We ran rev-vdW-DF2 on Y2ZnIn (P4/mmm) and found that its density of states within about 0.4 eV of the Fermi level is 0.690 states/eV per atom.

We ran LAK on LaMg2As2 (C2/m) and found that its density of states within about 0.4 eV of the Fermi level is 0.331 states/eV per atom.

When Ba2PtSr3 (C2/m) is calculated with SOGGA, the density of states within about 0.4 eV of the Fermi level is 1.012 states/eV per atom.

We ran HSE06 on La4Zn4As3P (Imm2) and found that its density of states within about 0.4 eV of the Fermi level is 0.270 states/eV per atom and its energy of mixing from LaZnAs and LaZnP in the P63/mmc structure is 3.558 meV/atom.

When arsenic monosulfide (C2/m) is calculated with LDA, the density of states within about 0.4 eV of the Fermi level is 0.146 states/eV per atom.

We ran HSE12 on SiTeY2 (C2/m) and found that its density of states within about 0.4 eV of the Fermi level is 0.189 states/eV per atom.

When Ge2P4Si (Fd-3m) is calculated with PBEsol, the density of states within about 0.4 eV of the Fermi level is 0.480 states/eV per atom, the highest zone-centre vibration of the computed cell is 396.5 cm⁻¹ and the energy of mixing from Ge3P4 and Si3P4 in the Fd-3m structure is 44.52 meV/atom.

We ran r2SCAN on PtAu2Hg (Cmm2) and found that its density of states within about 0.4 eV of the Fermi level is 0.309 states/eV per atom and its highest zone-centre vibration of the computed cell is 146.2 cm⁻¹.

We ran HISS+SOC on AlB8Hf2Ta (P6/mmm) (on the lattice of TaNb2AlB8) and found that its density of states within about 0.4 eV of the Fermi level is 0.123 states/eV per atom.

We ran PBEsol on ZrNiGe (Pnma) and found that its density of states within about 0.4 eV of the Fermi level is 0.486 states/eV per atom.

We ran HSE06 on C4N2Ta3Ti3 (P4mm) and found that its density of states within about 0.4 eV of the Fermi level is 0.277 states/eV per atom.

We ran HSE06 on ordered Y3Al0.5Ga0.5Se2 (C2/m) (+1.5% biaxial strain in the (001) plane, other dimensions held) and found that its density of states within about 0.4 eV of the Fermi level is 0.197 states/eV per atom, its energy relative to the unstrained cell is 5.416 meV/atom and its mean in-plane stress, positive in tension is 2.266 GPa.

When O4W2Zn (Fd-3m) (-1.5% biaxial strain in the (111) plane) is calculated with r2SCAN, the density of states within about 0.4 eV of the Fermi level is 0.395 states/eV per atom, the energy relative to the unstrained cell is 1.096 meV/atom and the mean in-plane stress, positive in tension is -0.877 GPa.

We ran optB86b-vdW on HfN3NbTi (P312) and found that its density of states within about 0.4 eV of the Fermi level is 0.532 states/eV per atom.

We ran HSE12+SOC on TiZr2N3 (P63/mmc) and found that its density of states within about 0.4 eV of the Fermi level is 0.372 states/eV per atom.

We ran rMS-RPBEl on Rb2FeRuO6 (R3m) and found that its density of states within about 0.4 eV of the Fermi level is 0.218 states/eV per atom, its spin polarisation near the Fermi level is -15.93 % and its largest spin moment on one atom is 1.417 μB.

We ran r2SCAN+D3(BJ) on Nb2ReS8Zr (P3m1) and found that its density of states within about 0.4 eV of the Fermi level is 0.432 states/eV per atom, its spin polarisation near the Fermi level is -19.55 % and its largest spin moment on one atom is 0.482 μB.

When SnPb2GeSe8 (P2/m) is calculated with MS0, the density of states within about 0.4 eV of the Fermi level is 0.380 states/eV per atom.

When hexagonal niobium diboride is calculated with HISS+SOC, the density of states within about 0.4 eV of the Fermi level is 0.285 states/eV per atom.

We ran HISS on Ga2Ru (P4/mmm) and found that its density of states within about 0.4 eV of the Fermi level is 0.273 states/eV per atom and its highest zone-centre vibration of the computed cell is 328.6 cm⁻¹.

When AsGa3N2 (P3m1) (-2% biaxial strain in the (10-10) plane) is calculated with PBEsol+D3(BJ), the density of states within about 0.4 eV of the Fermi level is 0.094 states/eV per atom.

When SnMo3Se2Te6 (P3m1) is calculated with HSE06 (remark: doubtful), the density of states within about 0.4 eV of the Fermi level is 0.160 states/eV per atom.

We ran HSE06 on Ru5Ta (Amm2) and found that its density of states within about 0.4 eV of the Fermi level is 0.764 states/eV per atom.

When B4NbV (Pmma) (2 + 2 superlattice) is calculated with MS2, the density of states within about 0.4 eV of the Fermi level is 0.436 states/eV per atom.